compound  symmetry  system  functional  remark  result
Co  Fm3̄m, #225  F adatom on the (111) surface, unreconstructed, with the B step (close-packed, with a triangular microfacet), on the vicinal (332) surface with terraces 11.3 Å wide, one F per 7.3 Å of step  RPBE on rescaled PBEsol geometries  the same calculation in r2SCAN+rVV10 missed its lab check  terrace-to-step segregation energy (lowest-energy site on each, positive for enrichment at steps) 0.56 eV; ΔE_step per unit step length (F, terrace → step) -75 meV/Å; log₁₀ of the step/terrace Boltzmann population ratio per site at 25 °C (lowest-energy site of each, dilute limit) 9.5; log₁₀ of the step/terrace Boltzmann population ratio per site at 200 °C (lowest-energy site of each, dilute limit) 6.0; log₁₀ of the step/terrace Boltzmann population ratio per site at 400 °C (lowest-energy site of each, dilute limit) 4.2
Rh  Fm-3m  solute Al on the (111) surface, unreconstructed, with the B step (close-packed, with a triangular microfacet), on the vicinal (332) surface with terraces 12.3 Å wide, one Al per 8.0 Å of step  RPBE on rescaled PBEsol geometries  the same calculation in r2SCAN+rVV10 missed its lab check  terrace-to-step segregation energy (lowest-energy site on each, positive for enrichment at steps) 0.10 eV; ΔE_step per unit step length (Al, terrace → step) -13 meV/Å; log₁₀ of the step/terrace Boltzmann population ratio per site at 25 °C (lowest-energy site of each, dilute limit) 1.8; log₁₀ of the step/terrace Boltzmann population ratio per site at 200 °C (lowest-energy site of each, dilute limit) 1.1; log₁₀ of the step/terrace Boltzmann population ratio per site at 400 °C (lowest-energy site of each, dilute limit) 0.8
Ru  P6₃/mmc, #194  cobalt impurity atom on the (0001) facet, unreconstructed, with the B step (close-packed, with a triangular microfacet), on the vicinal (01-19) surface with terraces 10.5 Å wide on average, between A and B steps in turn, one Co per 8.1 Å of step  RPBE on rescaled PBEsol geometries  the same calculation in r2SCAN+rVV10 missed its lab check  terrace-to-step segregation energy (lowest-energy site on each, positive for enrichment at steps) 0.12 eV; ΔE_step per unit step length (Co, terrace → step) -15 meV/Å; log₁₀ of the step/terrace Boltzmann population ratio per site at 25 °C (lowest-energy site of each, dilute limit) 2.1; log₁₀ of the step/terrace Boltzmann population ratio per site at 200 °C (lowest-energy site of each, dilute limit) 1.3; log₁₀ of the step/terrace Boltzmann population ratio per site at 400 °C (lowest-energy site of each, dilute limit) 0.9